Calculated properties

- Na$_{3}$(BH$_{4}$)$_{2}$ in R-3m, No. 166: DFT-r2SCAN mass that the first step gives off as H2 3.41 %
- MgNi$_{3}$H$_{6}$ in R3, No. 146: DFT-r2SCAN mass that the first step gives off as H2 1.46 %
- lithium borohydride (LiBH$_{4}$) in Ama2, No. 40: DFT-r2SCAN mass that the first step gives off as H2 10.03 %
- beta-potassium silanide: DFT-r2SCAN mass that the first step gives off as H2 2.87 %
- Zr$_{5}$H$_{8}$ in I4/m, No. 87: DFT-r2SCAN mass that the first step gives off as H2 0.65 %
- Rb$_{2}$KMg$_{3}$H$_{9}$ in P6$_{3}$/mmc, No. 194: DFT-r2SCAN mass that the first step gives off as H2 0.69 %
- CeNiBiH$_{2}$ in P6$_{3}$/mmc, No. 194: DFT-r2SCAN mass that the first step gives off as H2 0.49 %
- Ti$_{3}$H$_{2}$ in Immm, No. 71: DFT-r2SCAN mass that the first step gives off as H2 1.38 %